Calculated properties

Q: What does HSE06 on r²SCAN geometries give for a Ga atom (bonded to 4 O; 3.44 Å from the defect) at an O vacancy holding two H (charge +2; as one H on metal and a hydroxyl; the missing O was bonded to 1 In, 1 Ga and 1 Zn; nearest metals Ga at 1.8 Å, In at 2.4 Å, Zn at 2.5 Å, Zn at 3.0 Å and Ga at 3.6 Å) in InGaZnO$_{4}$ in the amorphous state (remark: such values missed their lab check; a learned potential made the glass)?
A: The quadrupole coupling C_Q of ⁷¹Ga is -14.4 MHz.